Computed values

T2-Al₂C₂Mg | GW (G0W0@PBE) | computed direct band gap 3.775 eV
AgPt (P4/mmm) | PBEsol | K_0 192 GPa
alpha-Ti (P63/mmc) | PBEsol (remark: without LO-TO splitting) | highest optical phonon frequency at Γ 189 1/cm
NaCl-type ILi | PBEsol | hole effective mass (harmonic mean over directions) 0.758 mₑ
cubic Li₃Sb, +0.8% isotropic strain within the (001) plane | r²SCAN | hole effective mass (harmonic mean over directions) 0.296 mₑ | strain-induced change in total energy 0.242 meV atom⁻¹ | average in-plane normal stress (+ tensile, − compressive) 0.412 GPa
Na2Te (Fm-3m) | WC | computed band gap 2.0 eV
B1 CaSe, uniaxially strained by +2% along [001] | PBEsol | V/N 26 A^3/atom
GaN₂Y (P4̄m2), -3% equibiaxial strain in (001), other strain components zero | r²SCAN | CBM effective mass 0.25 mₑ
BiLi₂Na (Fm3̄m) | PBEsol | hole effective mass (harmonic mean over directions) 0.109 mₑ
RbS₂Y (R3̄m) | optB88-vdW | computed direct band gap 2.871 eV
CaCrS4 (I41/amd) | PET-OMAD-S (machine-learned potential) | V/N 24 A^3/atom
HgO₂Pb (R3̄m) | PBEsol+SOC | computed direct band gap 1.690 eV
antifluorite Na₂S, +1.5% isotropic strain within the (110) plane | PBE0@PBE | computed direct band gap 4.085 eV
InN₂Sc (R3m) | PBE | E_f -0.7 eV atom⁻¹
InAl2NAs2 (I-4m2), +2% biaxial strain in the (001) plane, other dimensions held | r²SCAN | strain-induced change in total energy 10.11 meV atom⁻¹ | average in-plane normal stress (+ tensile, − compressive) 4.142 GPa
AlB2-type B₂Y (P6/mmm), +0.75% isotropic strain within the (101̄0) plane | PBE | density of states within about 0.2 eV of the Fermi energy 0.325 states/eV per atom | mean magnitude of the group velocity on the Fermi surface 6.027 10⁵ m/s